Simulation summary

formula	system	method	remark	result
low-cristobalite SiO2 (101) facet terminated by single silanols at 4.9/nm²	surface O atom (bonded to Si, and to Hf of the adsorbate; 0.4 Å below the adsorbate-free surface's top heavy atom) beside the adsorbed product of the step O-H* + Hf(OiPr)4 → O-Hf(OiPr)3* + iPrOH, surface coverage 0.61 nm⁻²	PBEsol ΔSCF on r2SCAN+rVV10 geometries	its lab check passed, but had no case like this; the product may have lower forms	O 1s XPS peak position on a binding-energy scale zeroed at the adsorbate-free surface's vacuum level and calibrated with one measured line 536.82 eV; XPS chemical shift of O 1s from the substrate component -1.12 eV
amorphous InGaZnO4 of low density (5.24 g/cm³)	Ga atom (neighbours O at 1.88, 1.88 and 1.88 Å; H at 1.67 Å; nearest metal In at 3.07 Å; 1.67 Å from the defect) at an O vacancy holding one H (charge +1; as H on metal; the missing O was bonded to 1 In, 2 Ga and 1 Zn; nearest metals Ga at 2.0 Å, Ga at 2.0 Å, Zn at 2.1 Å, In at 2.4 Å and Zn at 3.7 Å)	LAK on r2SCAN geometries	such values missed their lab check; a learned potential made the glass; the structure isn't a minimum in HSE06	⁷¹Ga QCC (C_Q) -11.2 MHz; quadrupolar asymmetry parameter ηQ 0.78